Simulation summary

crystal  space group  functional  magnetic moment [μB/atom]
TlCdBr3  Cmcm  r2SCAN+rVV10  0.00